Computed values

With r2SCAN+rVV10, we obtain for one NH<sub>3</sub> molecule on freestanding 1H-MoS<sub>2</sub> monolayer with a Mo-centred vacancy complex that removes all six bonded S (at the transition state for passing through) (remark: the gas bonds to the opening on its way, and may stay there; the molecule can also react with the sheet) a m<sub>max</sub> in the PAW sphere of 0.84 Bohr magnetons.